Calculated properties

Task: estimate the DFT (r2SCAN) result for Ag₄PaF₁₀ [#87].
Answer: site-projected magnetic moment of Ag 0.18 μ_B

Q: What does DFT (r2SCAN) give for La₃Pt₆Ga₂ [#229]?
A: The site-projected magnetic moment of La is 0.06 μ_B and the site-projected magnetic moment of Ga is 0.04 μ_B.

Task: estimate the r2SCAN+rVV10 result for K2Y2PaSe6 [C2/m].
Answer: site-projected magnetic moment of Pa 0.96 μ_B

Q: What does DFT (r2SCAN) give for ZrTiCo₁₁ [#44]?
A: The site-projected magnetic moment of Zr is -0.33 μ_B and the site-projected magnetic moment of Ti is -0.48 μ_B.

Q: What does DFT (r2SCAN) give for CoNi2Rh [Ama2]?
A: The site-projected magnetic moment of Co is 2.13 μ_B and the site-projected magnetic moment of Rh is 0.94 μ_B.

Q: What does r2SCAN+U give for CaTiSn(PO₄)₃ [#161]?
A: The site-projected magnetic moment of Ti is 0.71 μ_B.

Q: What does r2SCAN+rVV10 give for K₄PaU₃Se₈ [#166]?
A: The site-projected magnetic moment of Pa is 1.30 μ_B and the site-projected magnetic moment of U is 2.65 μ_B.

Task: estimate the DFT (r2SCAN) result for Cs₃Ag₂InF₉ [#164].
Answer: site-projected magnetic moment of Ag 0.30 μ_B

Task: estimate the r2SCAN+rVV10 result for U(BH₄)₄ [#63].
Answer: site-projected magnetic moment of U 1.67 μ_B

Q: What does DFT (r2SCAN) give for FePd₁₂Ag₃ [#123]?
A: The site-projected magnetic moment of Fe is 3.58 μ_B.

Q: What does DFT (r2SCAN) give for NaEuGdH₆ [#143]?
A: The site-projected magnetic moment of Eu is 6.59 μ_B and the site-projected magnetic moment of Gd is 6.88 μ_B.

Q: What does DFT (r2SCAN) give for VMn₃Co₄ [#139]?
A: The site-projected magnetic moment of V is -1.07 μ_B and the site-projected magnetic moment of Co is 1.48 μ_B.